Calculated properties

Formula	Symmetry	Case	Functional	Remark	Result
RbAgF2	R-3m	(10-10) surface, 11.8 Å film	HSE	-	calculated minimum vertical band gap 2.294 eV
HfSn3O8 (hafnium tin oxide)	Immm, orthorhombic	V_O^× (site 1 of 3), cell size N_atoms = 24	r²SCAN	-	mean outward NN displacement Δr around the defect -0.050 Å; greatest distance moved by any host atom 0.077 Å
Mg2Ir5CuB2	P4/mbm	-	GGA-PBEsol	doubtful	D(E) averaged from about 0.4 eV below to about 0.4 eV above E_F 0.517 states/eV per atom
L12 Ni3Ge	Pm-3m, cubic	Sn_Ge, 1 out of 8	r²SCAN	-	lattice constant a 3.553 Å; doped-site bond distance d_avg, averaged over the 12 nearest neighbours 2.570 Å; lattice volume change on a per-atom basis 1.773 %
intermetallic V13Cr3	Amm2, orthorhombic	v_V^× (site 5 of 7), chromium-rich, 32 atoms/cell	r²SCAN	-	formation energy 3.12 eV
K3NbO2S2	Fmm2, orthorhombic	(1 1 0) surface plane, 17.2 Å thick film	HSE	-	mean nearest-neighbour distance 2.280 Å; slab thickness d between the centres of the outermost atoms 16.23 Å; minimum atomic pair distance r_min 1.778 Å
Zr8C4O3	C2/m, monoclinic	V_C^× (site 1 of 3), cell size N_atoms = 30	GAM	-	D(E) averaged from about 0.4 eV below to about 0.4 eV above E_F 0.437 states/eV per atom
intermetallic HfZr2Pd	P4/mmm, tetragonal	-	vdW-DF-cx	-	D(E) averaged from about 0.4 eV below to about 0.4 eV above E_F 0.922 states/eV per atom